Simulation summary

| crystal | system | theory | remark | Bader effective charge of silicon in the ground state [e] | QTAIM charge of Si in the presence of the core hole, including the hole's charge [e] | highest minus lowest initial-state Si 2p3/2 core-level shift (CLS) among like atoms [eV] |
|---|---|---|---|---|---|---|
| clean (11-20) surface of the 4H polytype of SiC | surface Si atom (bonded to 3 C, and to O of the adsorbate; 0.1 Å below the adsorbate-free surface's top heavy atom; one of 3 alike) beside adsorbed atomic O, coverage = 0.93/nm2 | r2SCAN on r2SCAN+rVV10 geometries | a bond of the surface opens | 2.70 | 1.78 | 0.19 |